crystal	case	theory	remark	final-state (screening) part of the Si 2p shift (relative to the mean line inside the Si without the defect) [eV]
SiO2 on Si(001) under 1.5% biaxial compression	Si atom (bonded to 4 Si at 2.34 to 2.58 Å; 2.1 Å from the defect's centre; 6.3 Å into the Si from the interface) at a Si vacancy (charge -1; spin moment 1 μB; 7.7 Å into the Si from the interface) in a stack	PBEsol ΔSCF on HSE06 geometries	atoms' shifts narrowly missed their lab check; one small model of the interface; the frozen core made Si's shifts 12% too large in test molecules	-0.16